Computed values

[DFT (r2SCAN)] hexagonal Co2ScSn (#194): average atomic basin volume of scandium from Bader analysis = 10.8 Å3, average atomic basin volume of cobalt from Bader analysis = 15.2 Å3, average atomic basin volume of tin from Bader analysis = 21.5 Å3